Simulation summary

At the RPBE on rescaled r2SCAN geometries level, I_i diffusion in intermetallic Ni2Al3 in P-3m1, no. 164 (at rest I takes a site of Al and pushes that atom out) (remark: not checked against measurements; the lowest interstitial has a host atom off its site, which may take a high barrier to reach; in the undisturbed crystal it would dissolve less, bind to vacancies much more strongly and perhaps move faster; reaching this path from the most stable site may cost more) shows a migration barrier for diffusion along [001] (without zero-point energy) of 1.19 eV and a migration barrier for diffusion along [001] (with zero-point energy from r2SCAN) of 1.18 eV. According to PBEsol on rescaled r2SCAN geometries, Br_i diffusion in Ti2N (titanium nitride) in P42/mnm, no. 136 (remark: not checked against measurements; the small cell strains the saddle, raising its energy) has a migration barrier for diffusion along [001] (without zero-point energy) of 0.10 eV and a migration barrier for diffusion along [001] (with zero-point energy from r2SCAN) of 0.09 eV. According to RPBE on rescaled r2SCAN geometries, He migration by the interstitial mechanism in Ta in P42/mnm (remark: not checked against measurements) has a migration barrier for diffusion along [001] (without zero-point energy) of 0.49 eV and a migration barrier for diffusion along [001] (with zero-point energy from r2SCAN) of 0.47 eV.